Calculated properties

formula; symmetry; theory; remark; result; experimental value
Ag2Au; Cmcm; r2SCAN; -; "density 13.13 g/cm³; mean distance to the nearest neighbour 2.892 Å; lattice constant a 8.686 Å; lattice constant b 5.029 Å; lattice constant c 4.780 Å; mean distance from the Au site to its 12 nearest neighbours 2.908 Å"; -
Ag2CuIn; #139; r2SCAN; -; "density 9.692 g/cm³; mean distance to the nearest neighbour 2.852 Å; lattice constant a 4.033 Å; lattice constant c 8.301 Å; mean distance from the Ag site to its 12 nearest neighbours 2.880 Å"; -
chalcopyrite BeCN2; #122; HSE06; -; "density 3.383 g/cm³; mean distance to the nearest neighbour 1.532 Å; lattice constant a 3.733 Å; lattice constant c 6.910 Å; mean distance from the C site to its 4 nearest neighbours 1.481 Å"; -
Ti6InGaN2; #225; r2SCAN; -; "density 5.854 g/cm³; mean distance to the nearest neighbour 2.241 Å; lattice constant a 8.277 Å; mean distance from In to its 12 nearest neighbours 2.926 Å; mean distance from Ga to its 12 nearest neighbours 2.926 Å"; -
Co7Al2; #164; PBEsol; -; "density 7.869 g/cm³; mean distance to the nearest neighbour 2.408 Å; lattice constant a 3.948 Å; lattice constant c 7.291 Å; mean distance from the Co site to its first shell of neighbours 2.491 Å"; -
aluminium phosphide; #136; r2SCAN; -; "density 2.246 g/cm³; mean distance to the nearest neighbour 2.352 Å; lattice constant a 6.635 Å; lattice constant c 3.893 Å; mean distance from the P site to its 4 nearest neighbours 2.369 Å"; AlP (cubic, F-43m): density 2.4 g/cm³ (300 K)
KMgAsCl6; P312; r2SCAN; -; "density 2.305 g/cm³; mean distance to the nearest neighbour 2.576 Å; lattice constant a 6.493 Å; lattice constant c 6.926 Å; mean distance from the As site to its 6 nearest neighbours 2.510 Å"; -
Mg7ZnSn4; #215; r2SCAN; -; "density 3.901 g/cm³; mean distance to the nearest neighbour 2.892 Å; lattice constant a 6.712 Å; mean distance from the Sn site to its 8 nearest neighbours 2.907 Å"; -
DySc4; #139; PBEsol; -; "density 4.642 g/cm³; mean distance to the nearest neighbour 3.221 Å; lattice constant a 3.250 Å; lattice constant c 23.18 Å; mean distance from the Dy site to its 12 nearest neighbours 3.309 Å"; -
CaZnCN; #129; r2SCAN; -; "density 4.432 g/cm³; mean distance to the nearest neighbour 1.823 Å; lattice constant a 3.576 Å; lattice constant c 7.705 Å; mean distance from the Zn site to its 4 nearest neighbours 2.247 Å"; -
Zn2Cd4Te5Se; #8; HSE06; -; "density 5.603 g/cm³; mean distance to the nearest neighbour 2.685 Å; lattice constant a 22.17 Å; lattice constant b 4.486 Å; lattice constant c 7.786 Å; β of the conventional cell 96.78 °"; -
Cu5Ag; #216; r2SCAN; -; "density 9.167 g/cm³; mean distance to the nearest neighbour 2.522 Å; lattice constant a 6.756 Å; mean distance from the Ag site to its 16 nearest neighbours 2.833 Å"; -
YAuAg; #63; r2SCAN; -; "density 10.14 g/cm³; mean distance to the nearest neighbour 2.918 Å; lattice constant a 4.574 Å; lattice constant b 9.754 Å; lattice constant c 5.779 Å; mean distance from the Au site to its 9 nearest neighbours 2.956 Å"; -
Cd2Pb2S3Se; Pmm2; r2SCAN; -; "density 5.429 g/cm³; mean distance to the nearest neighbour 2.651 Å; lattice constant a 4.344 Å; lattice constant b 4.445 Å; lattice constant c 12.90 Å; mean distance from the Pb site to its 4 nearest neighbours 2.867 Å"; -
Ti3Pt2Au; P4/mmm; r2SCAN; -; "density 12.58 g/cm³; mean distance to the nearest neighbour 2.701 Å; lattice constant a 3.419 Å; lattice constant c 8.252 Å; mean distance from the Ti site to its first shell of neighbours 2.919 Å"; -
Eu2AgMg; Amm2; PBEsol; -; "density 6.292 g/cm³; mean distance to the nearest neighbour 3.088 Å; lattice constant a 4.848 Å; lattice constant c 12.12 Å; mean distance from the Eu site to its 7 nearest neighbours 3.321 Å"; -
Mg3TaN3; #63; r2SCAN; -; "density 5.361 g/cm³; mean distance to the nearest neighbour 2.024 Å; lattice constant a 7.817 Å; lattice constant b 10.60 Å; lattice constant c 4.426 Å; mean distance from the Mg site to its first shell of neighbours 2.209 Å"; -
MgCd2ZnS4; R3m; HSE06; -; "density 3.933 g/cm³; mean distance to the nearest neighbour 2.447 Å; lattice constant a 4.038 Å; lattice constant c 39.73 Å; mean distance from the S site to its 4 nearest neighbours 2.478 Å"; -
SrMgCuSi2; #119; r2SCAN; -; "density 3.915 g/cm³; mean distance to the nearest neighbour 2.648 Å; lattice constant a 4.284 Å; lattice constant c 10.71 Å; mean distance from the Cu site to its 4 nearest neighbours 2.606 Å"; -
KLiZnTe2; #119; PBEsol; -; "density 4.400 g/cm³; mean distance to the nearest neighbour 2.904 Å; lattice constant a 4.339 Å; lattice constant c 14.70 Å; mean distance from the Zn site to its 4 nearest neighbours 2.706 Å"; -
lanthanum fluoride sulfide; #187; r2SCAN; -; "density 5.298 g/cm³; mean distance to the nearest neighbour 2.631 Å; lattice constant a 4.133 Å; lattice constant c 4.025 Å; shortest distance from La to another atom 2.386 Å"; LaSF (tetragonal PbFCl type, P4/nmm): density 5.581 g/cm³ (X-ray density)
Ba2In3Si; #38; r2SCAN; doubtful: two programs disagree under PBEsol; density 5.336 g/cm³; -
barium metal; #63; r2SCAN; -; "density 3.535 g/cm³; mean distance to the nearest neighbour 4.082 Å; lattice constant a 4.082 Å; lattice constant b 14.57 Å; lattice constant c 4.337 Å; mean distance from the Ba site to its 8 nearest neighbours 4.343 Å"; Ba (Im-3m): density 3.62 g/cm³ (298 K)
CuPt; #129; PBEsol; -; "density 16.25 g/cm³; mean distance to the nearest neighbour 2.541 Å; lattice constant a 2.733 Å; lattice constant c 7.073 Å; mean distance from the Cu site to its 12 nearest neighbours 2.605 Å"; CuPt (rhombohedral mineral, R-3m): density 15.63 g/cm³ (calculated from X-ray cell)